Calculated properties

r2SCAN+rVV10 gives a surface W atom (bonded to 10 W, and to 2 Cl of the adsorbate; 0.1 Å above the adsorbate-free surface's top heavy atom) beside the adsorbed product of the step WCl4* → WCl3* + Cl* (earlier: WCl5 dissociates at its bond to Cl) on uncovered (110) face of tungsten (coverage 0.88 per nm²) (remark: the product may have lower forms) a length of the shortest tungsten–tungsten bond of 2.73 Å, a maximum W–W bond length of 3.16 Å, a shortest W–Cl_ads bond distance of 2.58 Å and a longest surface–adsorbate W–Cl bond of 2.61 Å.